compound & system & functional & remark & result \\
\hline
a-SiO2 slab with 4.1 surface OH per nm² & reaction O-H* + InCp → O-In* + CpH (InCp = (cyclopentadienyl)indium), supercell area of 1.45 nm² & rev-vdW-DF2//r2SCAN+rVV10 & r2SCAN+rVV10 missed its lab check on barriers; one patch of a glass that a learned potential made; the adsorbed and transition states count from slightly different forms of the surface; the slab has a lower form & Ea from the adsorbed state 0.82 eV \\
F-terminated Si(100)-(2×1), one F per dimer atom & etch step F2(g) → F (on a further Si and a further Si) + F (on its neighbour Si), with the surface's Si-Si parted (the first reaction of F2 near the Ge-Si dimer bond of (*Si)2(*SiF)GeF; Ge in place of the reacting Si atom), cell area 1.18 nm² & HSE06-D3(BJ)//r2SCAN+rVV10 & r2SCAN+rVV10 missed its lab check on barriers; another bond may react more easily & intrinsic activation energy (relative to the adsorbed reactant) 0.14 eV; relative energy of the transition state, with the separated reactants as zero 0.16 eV; backward reaction barrier 5.77 eV; max_(i<j) (Ej − Ei) along the reaction path 0.16 eV \\
clean TiN(100) surface & reaction Mo(PhEt)2 → Mo(PhEt)* + PhEt* (Mo(PhEt)2 = bis(ethylbenzene)molybdenum) at a full inhibitor layer of aniline (bound by aniline → C6H6N* + ½ H2; 4.5 per nm²), supercell area of 1.78 nm² & r2SCAN+rVV10 & not checked against measurements; a surface atom is drawn up, over an unknown barrier; from a constrained structure, not a true saddle; its electronic state is in doubt & Ea from the adsorbed state 5.41 eV \\
Si0.5Ge0.5(100)-(2×1), with one F on each dimer atom & etch step (*Ge)(*GeF)(*Si)SiF + HF(g) → (*Ge)(*Si)SiF2 + *GeHF (HF breaking the Si-Ge dimer bond), at a site where one Si atom starts bonded to F at 1.59, Si at 2.36, Ge at 2.39, Ge at 2.47 Å, 1.22 nm² cell & HSE06-D3(BJ)//r2SCAN+rVV10 & r2SCAN+rVV10 missed its lab check on barriers; one random arrangement of the alloy & intrinsic activation energy (relative to the adsorbed reactant) 1.36 eV; relative energy of the transition state, with the separated reactants as zero 1.00 eV; backward reaction barrier 2.50 eV \\
amorphous Si3N4 with 4.3 NH2 and 4.3 NH per nm² & reaction N-H* + SiH2I2 → N-SiH2I* + HI, 1.16 nm² cell & optB88-vdW//r2SCAN+rVV10 & r2SCAN+rVV10 missed its lab check on barriers; its edge-sharing tetrahedra may be unusually reactive; one patch of a glass that a learned potential made; the adsorbed molecule has a nearly broken bond; the slab has a lower form & Ea from the adsorbed state 0.40 eV \\